Computed values

Q: What does r²SCAN give for beryllium selenide (BeSe) (space group F-43m) ((111)[-1-12] shear loading, all other σ_ij = 0)?
A: The separation of the beryllium–selenium neighbours most extended by the load when sheared to 31.5% strain is 2.603 Å.